Simulation summary

LAK on r2SCAN geometries gives an O atom (bonded to 4 In; 3.92 Å from the defect) (the higher in coupling of 2 such) at two interstitial H from a split H2 (charge 0; as one H on metal and a hydroxyl; the metals nearest to either H are In at 1.8 Å, In at 2.6 Å, In at 2.6 Å, In at 2.6 Å and In at 2.7 Å) in amorphous indium gallium zinc oxide with an atomic ratio of In:Ga:Zn = 4:1:1 (remark: such values missed their lab check; a learned potential made the glass) a quadrupole coupling C_Q of ¹⁷O of 2.52 MHz.

HSE06 on r2SCAN geometries gives an O atom (bonded to 3 Ga at 1.87 to 2.03 Å) in amorphous indium gallium zinc oxide with an atomic ratio of In:Ga:Zn = 1:4:1 (pristine, quenched model 8) (remark: such values missed their lab check; a learned potential made the glass) a quadrupole coupling C_Q of ¹⁷O of 6.05 MHz.

LAK on r2SCAN geometries predicts that an O atom (bonded to 1 In, 2 Ga and 1 Zn; 3.05 Å from the defect) at an O vacancy with one H 2.7 Å away (charge -1; as H on metal; the missing O was bonded to 1 In, 1 Ga and 1 Zn; the metals nearest to the vacant site are In at 1.3 Å, Ga at 1.6 Å, Zn at 2.7 Å, In at 3.1 Å and Ga at 3.4 Å) in a-InGaZnO4 (cooling rate 270 K/ps) (remark: such values missed their lab check; a learned potential made the glass; metals trap two of the electrons, and in HSE06 such forms are almost never as stable as charge +1; the sign means little, as η is near 1) has a quadrupole coupling C_Q of ¹⁷O of -2.31 MHz.

r²SCAN gives an O atom (bonded to 3 In and 1 Zn at 2.04 to 2.28 Å) (the higher in coupling of 2 such) in amorphous ternary oxide containing indium and zinc in a mole ratio of 2 to 1 (pristine, quenched model 7) (remark: such values missed their lab check; a learned potential made the glass) a quadrupole coupling C_Q of ¹⁷O of 2.62 MHz and a field-gradient asymmetry η of 0.33.

LAK on r2SCAN geometries predicts that an O atom (bonded to 3 In and 1 Ga; 3.01 Å from the defect) at interstitial H (charge -1; as H on metal; nearest metals Ga at 1.7 Å, In at 2.3 Å, Ga at 2.9 Å, Ga at 3.2 Å and In at 3.3 Å) in amorphous ternary oxide containing indium and gallium in a mole ratio of 3 to 1 (remark: such values missed their lab check; a learned potential made the glass; usually not the lowest form at this charge; the sign means little, as η is near 1) has a quadrupole coupling C_Q of ¹⁷O of -1.51 MHz.

r²SCAN gives an O atom (bonded to 1 In and 3 Zn; 3.49 Å from the defect) at interstitial H (charge +1; as a hydroxyl; nearest metals Zn at 2.3 Å, Zn at 2.5 Å, Zn at 2.5 Å, In at 2.6 Å and Zn at 2.7 Å) in amorphous In-Zn oxide (In:Zn = 1:2) (remark: such values missed their lab check; a learned potential made the glass) a quadrupole coupling C_Q of ¹⁷O of -2.12 MHz and a field-gradient asymmetry η of 0.68.

LAK on r2SCAN geometries gives an O atom (neighbours Ga at 1.85 Å (which has 4 O), Zn at 1.94 Å (4 O), In at 2.24 Å (5 O); 2.51 Å from the defect) at an O vacancy with one H 2.8 Å away (charge -1; as H on metal; the missing O was bonded to 4 In; the metals nearest to the vacant site are In at 1.7 Å, In at 2.0 Å, In at 2.2 Å, In at 2.4 Å and Ga at 3.4 Å) in amorphous indium gallium zinc oxide with an atomic ratio of In:Ga:Zn = 3:2:1 (remark: such values missed their lab check; a learned potential made the glass; it may ionize in a larger cell; metals trap two of the electrons, and in HSE06 such forms are almost never as stable as charge +1) a quadrupole coupling C_Q of ¹⁷O of 5.44 MHz and a field-gradient asymmetry η of 0.58.

LAK on r2SCAN geometries gives an O atom (bonded to 1 In and 2 Ga; 3.72 Å from the defect) at interstitial H (charge -1; as H on metal; nearest metals Ga at 1.6 Å, Ga at 1.8 Å, Ga at 2.9 Å, Ga at 3.1 Å and In at 3.2 Å) in amorphous In-Ga oxide (In:Ga = 1:2) (remark: such values missed their lab check; a learned potential made the glass; usually not the lowest form at this charge; includes a lasting rearrangement of the glass) a quadrupole coupling C_Q of ¹⁷O of 3.84 MHz.

r²SCAN gives an O atom (bonded to 4 In; 3.64 Å from the defect) at interstitial H (charge -1; as a hydroxyl; nearest metals Zn at 2.4 Å, In at 2.6 Å, In at 2.9 Å, In at 3.0 Å and In at 3.0 Å) in amorphous ternary oxide containing indium and zinc in a mole ratio of 5 to 1 (remark: such values missed their lab check; a learned potential made the glass; the structure isn't a minimum in HSE06; it may ionize in a larger cell; metals trap two of the electrons, and in HSE06 such forms are almost never as stable as charge +1; includes a lasting rearrangement of the glass) a quadrupole coupling C_Q of ¹⁷O of 0.85 MHz and a field-gradient asymmetry η of 0.66.

LAK on r2SCAN geometries gives an O atom (bonded to 1 In and 2 Ga; 3.02 Å from the defect) at an O vacancy holding two H (charge +2; as one H on metal and a hydroxyl; the missing O was bonded to 1 In and 2 Ga; nearest metals Ga at 1.8 Å, In at 2.2 Å, Ga at 2.5 Å, Ga at 3.4 Å and Ga at 3.8 Å) in amorphous indium gallium zinc oxide with an atomic ratio of In:Ga:Zn = 2:3:1 (remark: such values missed their lab check; a learned potential made the glass) a quadrupole coupling C_Q of ¹⁷O of 5.63 MHz.

LAK on r2SCAN geometries gives an O atom (bonded to 2 Ga and 1 Zn; 3.31 Å from the defect) at an O vacancy holding two H (charge 0; as two H on metals; the missing O was bonded to 2 Ga and 2 Zn; nearest metals Ga at 2.2 Å, Ga at 2.4 Å, Zn at 2.5 Å, Zn at 2.6 Å and Ga at 3.6 Å) in amorphous ternary oxide containing gallium and zinc in a mole ratio of 2 to 1 (remark: such values missed their lab check; a learned potential made the glass) a quadrupole coupling C_Q of ¹⁷O of 4.80 MHz.

LAK on r2SCAN geometries predicts that an O atom (bonded to 3 Ga; 3.56 Å from the defect) at interstitial H (charge +1; as a hydroxyl; nearest metals Ga at 2.5 Å, Ga at 2.5 Å, Ga at 2.6 Å, Ga at 2.8 Å and Ga at 2.8 Å) in glassy Ga2O3 (remark: such values missed their lab check; a learned potential made the glass) has a quadrupole coupling C_Q of ¹⁷O of 5.01 MHz.

LAK on r2SCAN geometries gives an O atom (bonded to 2 In and 1 Ga; 2.94 Å from the defect) at an O vacancy holding one H (charge -1; as H on metal; the missing O was bonded to 4 In; nearest metals In at 2.0 Å, In at 2.2 Å, In at 2.4 Å, In at 2.6 Å and Ga at 3.4 Å) in amorphous ternary oxide containing indium and gallium in a mole ratio of 2 to 1 (remark: such values missed their lab check; a learned potential made the glass; it may ionize in a larger cell; metals trap two of the electrons, and in HSE06 such forms are almost never as stable as charge +1; includes a lasting rearrangement of the glass) a quadrupole coupling C_Q of ¹⁷O of 3.91 MHz.

LAK on r2SCAN geometries gives an O atom (bonded to 2 In and 1 Zn; 3.89 Å from the defect) at two interstitial H from a split H2 (charge 0; as one H on metal and a hydroxyl; the metals nearest to either H are In at 1.9 Å, Zn at 2.4 Å, Zn at 2.4 Å, Zn at 2.5 Å and Zn at 2.5 Å) in amorphous indium gallium zinc oxide with an atomic ratio of In:Ga:Zn = 2:1:2 (remark: such values missed their lab check; a learned potential made the glass) a quadrupole coupling C_Q of ¹⁷O of -4.11 MHz.

LAK on r2SCAN geometries gives an O atom (bonded to 4 Zn; 3.38 Å from the defect) at interstitial H (charge -1; as a hydroxyl; nearest metals Zn at 2.2 Å, Zn at 2.3 Å, Zn at 2.4 Å, Zn at 2.4 Å and Zn at 2.5 Å) in amorphous ternary oxide containing indium and zinc in a mole ratio of 1 to 5 (remark: such values missed their lab check; a learned potential made the glass; metals trap two of the electrons, and in HSE06 such forms are almost never as stable as charge +1; includes a lasting rearrangement of the glass) a quadrupole coupling C_Q of ¹⁷O of -2.40 MHz.

r²SCAN gives an O atom (bonded to 1 In and 2 Ga at 1.83 to 2.18 Å) in amorphous indium gallium zinc oxide with an atomic ratio of In:Ga:Zn = 1:1:4 (pristine, quenched model 6) (remark: such values missed their lab check; a learned potential made the glass) a quadrupole coupling C_Q of ¹⁷O of 4.27 MHz and a field-gradient asymmetry η of 0.31.

HSE06 on r2SCAN geometries gives an O atom (bonded to 2 Ga and 1 Zn at 1.81 to 2.01 Å) in amorphous In-Ga-Zn oxide (In:Ga:Zn = 1:2:1) (defect-free, quenched sample 6) (remark: such values missed their lab check; a learned potential made the glass) a quadrupole coupling C_Q of ¹⁷O of 5.43 MHz.

r²SCAN gives an O atom (bonded to 3 In; to 4 In without the defect; 3.28 Å from the defect) at an O vacancy (charge +2; the missing O was bonded to 4 In; nearest metals In at 2.3 Å, In at 2.5 Å, In at 2.7 Å, In at 2.8 Å and Zn at 3.1 Å) in amorphous ternary oxide containing indium and zinc in a mole ratio of 1 to 1 (remark: such values missed their lab check; a learned potential made the glass; includes a lasting rearrangement of the glass) a quadrupole coupling C_Q of ¹⁷O of 5.47 MHz and a field-gradient asymmetry η of 0.53.

HSE06 on r2SCAN geometries gives an O atom (bonded to 1 In and 3 Zn; 3.04 Å from the defect) at interstitial H (charge +1; as a hydroxyl; nearest metals Zn at 2.5 Å, Zn at 2.5 Å, Zn at 2.5 Å, Zn at 2.6 Å and Zn at 2.8 Å) in amorphous indium gallium zinc oxide with an atomic ratio of In:Ga:Zn = 5:1:6 (remark: such values missed their lab check; a learned potential made the glass; includes a lasting rearrangement of the glass) a quadrupole coupling C_Q of ¹⁷O of -1.36 MHz.

r²SCAN gives an O atom (bonded to 2 In, 1 Ga and 1 Zn; 3.57 Å from the defect) at an O vacancy (charge +2; the missing O was bonded to 1 In, 1 Ga and 1 Zn; nearest metals In at 2.3 Å, Zn at 2.7 Å, Zn at 2.7 Å, Ga at 3.2 Å and Ga at 3.4 Å) in amorphous indium gallium zinc oxide with an atomic ratio of In:Ga:Zn = 4:2:3 (remark: such values missed their lab check; a learned potential made the glass; includes a lasting rearrangement of the glass) a quadrupole coupling C_Q of ¹⁷O of 3.24 MHz and a field-gradient asymmetry η of 0.73.

LAK on r2SCAN geometries gives an O atom (bonded to 4 In; 3.86 Å from the defect) at an O vacancy (charge 0; the missing O was bonded to 4 In; nearest metals In at 1.7 Å, In at 2.2 Å, In at 2.3 Å, In at 2.6 Å and In at 3.8 Å) in glassy In2O3 (remark: such values missed their lab check; a learned potential made the glass; it may ionize in a larger cell; includes a lasting rearrangement of the glass; the sign means little, as η is near 1) a quadrupole coupling C_Q of ¹⁷O of 2.58 MHz.

r²SCAN gives an O atom (bonded to 2 Ga and 2 Zn at 1.88 to 2.15 Å) in amorphous ternary oxide containing gallium and zinc in a mole ratio of 1 to 2 (pristine, quenched model 7) (remark: such values missed their lab check; a learned potential made the glass) a quadrupole coupling C_Q of ¹⁷O of 3.71 MHz and a field-gradient asymmetry η of 0.89.

LAK on r2SCAN geometries predicts that an O atom (bonded to 3 Ga; 2.35 Å from the defect) at interstitial H (charge -1; as a hydroxyl; nearest metals Ga at 2.6 Å, Ga at 2.7 Å, Ga at 2.8 Å, Ga at 2.9 Å and Ga at 3.0 Å) in amorphous ternary oxide containing indium and gallium in a mole ratio of 1 to 5 (remark: such values missed their lab check; a learned potential made the glass; metals trap two of the electrons, and in HSE06 such forms are almost never as stable as charge +1; includes a lasting rearrangement of the glass) has a quadrupole coupling C_Q of ¹⁷O of 3.59 MHz.

LAK on r2SCAN geometries gives an O atom (bonded to 1 In and 3 Zn; 3.11 Å from the defect) at an O vacancy holding one H (charge +1; as H on metal; the missing O was bonded to 1 In, 1 Ga and 1 Zn; nearest metals Zn at 1.9 Å, In at 2.2 Å, In at 3.0 Å, Zn at 3.1 Å and Zn at 3.1 Å) in amorphous In-Ga-Zn oxide (In:Ga:Zn = 2:1:3) (remark: such values missed their lab check; a learned potential made the glass; includes a lasting rearrangement of the glass; the sign means little, as η is near 1) a quadrupole coupling C_Q of ¹⁷O of 1.73 MHz.

r²SCAN gives an O atom (bonded to 1 Ga and 2 Zn at 1.80 to 1.92 Å) in amorphous indium gallium zinc oxide with an atomic ratio of In:Ga:Zn = 1:3:6 (pristine, quenched model 6) (remark: such values missed their lab check; a learned potential made the glass) a quadrupole coupling C_Q of ¹⁷O of 5.16 MHz and a field-gradient asymmetry η of 0.69.

r²SCAN gives an O atom (bonded to 4 Zn; 3.07 Å from the defect) at interstitial H (charge +1; as a hydroxyl; nearest metals Zn at 2.4 Å, Zn at 2.4 Å, Zn at 2.5 Å, Zn at 2.6 Å and Zn at 2.8 Å) in amorphous Ga-Zn oxide (Ga:Zn = 1:5) (remark: such values missed their lab check; a learned potential made the glass; includes a lasting rearrangement of the glass) a quadrupole coupling C_Q of ¹⁷O of 3.70 MHz and a field-gradient asymmetry η of 0.54.

LAK on r2SCAN geometries predicts that an O atom (bonded to 4 In; 3.77 Å from the defect) at an O vacancy holding one H (charge -1; as H on metal; the missing O was bonded to 3 In and 1 Ga; nearest metals Ga at 1.6 Å, In at 1.8 Å, In at 2.3 Å, In at 2.7 Å and In at 3.4 Å) in amorphous In-Ga-Zn oxide (In:Ga:Zn = 3:1:1) (remark: such values missed their lab check; a learned potential made the glass; metals trap two of the electrons, and in HSE06 such forms are almost never as stable as charge +1) has a quadrupole coupling C_Q of ¹⁷O of 4.86 MHz.